## Ti10Sn7 (P-31m)
HISS results
density of states within about 0.4 eV of the Fermi energy: 0.573 states/eV per atom

## Fe-Pd-Co compound FePd4Co4 (C2/m)
HISS results
density of states within about 0.4 eV of the Fermi energy: 0.282 states/eV per atom
spin polarization P close to the Fermi level: -37.76 %
largest local spin magnetic moment μ_spin: 3.502 Bohr magnetons

## lead cadmium zinc selenide PbCdZn6Se8 (P-42m), neutral Li interstitial (Li_i), periodic cell with 32 atoms
r2SCAN results
maximum displacement of a host atom from its unrelaxed position: 0.121 angstrom

## copper aluminum selenide CuAlSe2 (P42/m)
HSE06 results
computed electronic band gap: 3.77 eV
lab value: CuAlSe2 (chalcopyrite, I-42d): band gap = 2.65 eV (110 K)

## Co-Pd-Au-Sn compound CoPdAu2Sn4 (C2/m)
MACE-MPA-0 (machine-learned potential) results
remark: without LO-TO splitting
highest Γ-point phonon frequency: 201 cm⁻¹

## Co-Al compound CoAl2 (P4/mmm), substitutional Sn impurity at the Al site (Sn_Al), substituted fraction x = 1/16
r2SCAN results
density of states within about 0.4 eV of the Fermi energy: 0.428 states/eV per atom

## Ti-Ta-Co-Pt compound TiTaCo4Pt2 (Pmm2), neutral Ti-on-Ta antisite defect (Ti_Ta), 32-atom simulation cell, with respect to the elemental phases
PBEsol results
energy of formation: -0.57 eV

## magnesium cadmium zinc oxide MgCd2ZnO4 (C2/m), (010) surface, slab thickness = 6.3 Å
r2SCAN results
⟨dNN⟩: 2.046 angstrom
z_max − z_min of the slab's atomic positions: 4.858 angstrom
shortest interatomic distance d_min: 1.968 angstrom